First-principles data

Q: What does r²SCAN give for In3GaAl2P6 in #6?
A: The unit cell dimension a is 5.681 Å, the b-axis length is 4.010 Å and the unit-cell edge length c is 12.05 Å.

Q: What does HSE06 give for ZrTiGe4O12 in #5?
A: The unit cell dimension a is 10.13 Å, the b-axis length is 9.099 Å and the unit-cell edge length c is 5.624 Å.